First-principles data

IrRhAl<sub>2</sub> (#225); HSE; computed band gap: 0.00 eV
Ta<sub>6</sub>Ru<sub>7</sub> (#166); HSE; computed band gap: 0.00 eV